DFT results

| crystal | symmetry | system | functional | result | expt. |
|---|---|---|---|---|---|
| Na3SbS4 | I-43m | (001) slab, 10.7-Å-thick slab | PBEsol | calculated band gap 2.02 eV | - |
| LiOH | P4/nmm | Mn substituting for Li, 1 in 16 | LDA | calculated HOMO-LUMO energy gap ΔE_HL 0.121 eV | - |
| Cd2PI | R3m | (11-20) slab, 6.5-Å-thick slab | HSE06@PBE | electron affinity (EA) 3.52 eV | - |
| rock-salt LaSe | Fm-3m | (001) surface, 9.2 Å film | PBE+SOC | calculated band gap 0.00 eV | bulk LaSe (NaCl type, Fm-3m): band gap 0 eV (a metal, no gap) |